## O2* dissociation to 2 O* on Rh(100)
harmonic transition-state theory on optB88-vdW//rev-vdW-DF2 results
remark: the same calculation in rev-vdW-DF2 missed its lab check on barriers; it probably has a faster way to split; the saddle is mainly another motion than the bond's breaking
200 °C forward rate constant, log10(k/s⁻¹): 12.0
300 °C forward rate constant, log10(k/s⁻¹): 12.1
400 °C forward rate constant, log10(k/s⁻¹): 12.1
300 °C reverse rate constant per site at unit coverages, log10(k/s⁻¹): -9.9
log10 of the reactive uptake coefficient per gas-surface collision at T = 300 °C: 0.0

## reaction Si2Cl6* → 2 SiCl3* on Ni/Si-terminated NiSi(111) precovered with 1.9 (EtCp) per nm², 1.54 nm² cell
harmonic transition-state theory on rev-vdW-DF2 results
remark: this method missed its lab check on clean surfaces' barriers; a lower path, on which other bonds change too, may exist; no saddle, and the path may rise further; may be too fast, as any rise to the separated fragments isn't counted
200 °C forward rate constant, log10(k/s⁻¹): 2.5
300 °C forward rate constant, log10(k/s⁻¹): 4.6
400 °C forward rate constant, log10(k/s⁻¹): 6.0
base-10 logarithm of the reaction probability per incident gas molecule at 300 °C, if not blocked by the layer: -7.5

## the reaction Cu(hfac)(cod)* → Cu(hfac)* + cod* on Al-terminated θ-CuAl2(001) precovered with 15.9 Al per nm², 1.83 nm² cell, cod: 1,5-cyclooctadiene, hfac: hexafluoroacetylacetonate
harmonic transition-state theory on rev-vdW-DF2 results
remark: this method missed its lab check on clean surfaces' barriers; the surface itself rearranges; the saddle has no imaginary mode on a rigid slab; may be too fast, as any rise to the separated fragments isn't counted
200 °C forward rate constant, log10(k/s⁻¹): 6.9
300 °C forward rate constant, log10(k/s⁻¹): 7.9
400 °C forward rate constant, log10(k/s⁻¹): 8.7

## conversion of surface-bound SiH(CH3)3 to surface-bound Si(CH3)3 and one H adatom on Ru(0001) with acac preadsorbed at an areal density of 2.5 nm⁻², 1.59 nm² cell, acac: acetylacetonate
harmonic transition-state theory on optB88-vdW//rev-vdW-DF2 results
remark: the same calculation in rev-vdW-DF2 missed its lab check on clean surfaces' barriers; the barrier may be far too high, as the top wasn't joined to the reactant; no saddle, as the path falls straight to the products; may be too fast, as any rise to the separated fragments isn't counted
200 °C forward rate constant, log10(k/s⁻¹): 8.5
300 °C forward rate constant, log10(k/s⁻¹): 9.0
400 °C forward rate constant, log10(k/s⁻¹): 9.4